DFT results

We ran r²SCAN on amorphous Zn50Si25W20Mg5 oxide (remark: a learned potential made the glass) and found that its zero-frequency dielectric constant is 9.69. We ran r²SCAN on glassy Si32C63H5 (at.%, ρ = 2.841 g/cm³) (remark: a learned potential made the glass) and found that its zero-frequency dielectric constant is 12.8. When glassy Si0.73B0.27O1.243N0.414 is calculated with r²SCAN (remark: a learned potential made the glass), the zero-frequency dielectric constant is 4.47. When glassy (SiO2)0.667(Al2O3)0.193(Y2O3)0.14 is calculated with r²SCAN (remark: a learned potential made the glass), the zero-frequency dielectric constant is 8.07. When glassy (ZnO)0.571(SiO2)0.33(Ga2O3)0.066(Al2O3)0.033 is calculated with r²SCAN (remark: a learned potential made the glass), the zero-frequency dielectric constant is 8.84. When glassy (GeO2)0.343(Ga2O3)0.143(ZnO)0.286(WO3)0.229 is calculated with r²SCAN (remark: a learned potential made the glass), the zero-frequency dielectric constant is 9.65. When amorphous Si40Y36Al24 oxide is calculated with r²SCAN (remark: a learned potential made the glass), the zero-frequency dielectric constant is 9.85. When glassy (ZnO)0.732(SiO2)0.237(Ga2O3)0.031 is calculated with r²SCAN (remark: a learned potential made the glass), the zero-frequency dielectric constant is 10.2. We ran r²SCAN on amorphous Si54Ti25La21 oxide (remark: a learned potential made the glass) and found that its zero-frequency dielectric constant is 12.0. When glassy (B2O3)0.25(MgO)0.385(SiO2)0.333(P2O5)0.032 is calculated with r²SCAN (remark: a learned potential made the glass), the zero-frequency dielectric constant is 5.51. When amorphous Si92Mg8 oxynitride with 17% N is calculated with r²SCAN (remark: a learned potential made the glass), the zero-frequency dielectric constant is 4.93. We ran r²SCAN on glassy Ge20Sb26Se5S49 (remark: a learned potential made the glass) and found that its zero-frequency dielectric constant is 18.4. When amorphous Si40Y28Al22B10 oxide is calculated with r²SCAN (remark: a learned potential made the glass), the zero-frequency dielectric constant is 8.18. We ran r²SCAN on amorphous Si73Ba15K12 oxide (remark: a learned potential made the glass) and found that its zero-frequency dielectric constant is 6.27. When amorphous Pb50Ba35Bi15 oxide is calculated with r²SCAN (remark: a learned potential made the glass), the zero-frequency dielectric constant is 15.0. When glassy As25Te15Se60 is calculated with r²SCAN (remark: a learned potential made the glass), the zero-frequency dielectric constant is 12.8. When glassy Si0.54Y0.25B0.13Al0.08O1.18N0.393 is calculated with r²SCAN (remark: a learned potential made the glass), the zero-frequency dielectric constant is 8.76. When glassy (PbO)0.5(TiO2)0.44(TeO2)0.06 is calculated with r²SCAN (remark: a learned potential made the glass), the zero-frequency dielectric constant is 27.7. We ran r²SCAN on amorphous Zr50Pb39Ti11 oxide (remark: a learned potential made the glass) and found that its zero-frequency dielectric constant is 25.3. We ran r²SCAN on glassy SiO0.444N1.037 (remark: a learned potential made the glass) and found that its zero-frequency dielectric constant is 7.50. When glassy Si0.7Al0.3O1.212N0.426 is calculated with r²SCAN (remark: a learned potential made the glass), the zero-frequency dielectric constant is 6.17. We ran r²SCAN on glassy Hf0.9Lu0.1O0.78N0.78 (remark: a learned potential made the glass) and found that its zero-frequency dielectric constant is 25.3. When glassy B19C81 (ρ = 2.933 g/cm³) is calculated with r²SCAN (remark: a learned potential made the glass), the zero-frequency dielectric constant is 14.3. We ran r²SCAN on glassy Ge27Te38Se35 (remark: a learned potential made the glass) and found that its zero-frequency dielectric constant is 16.9.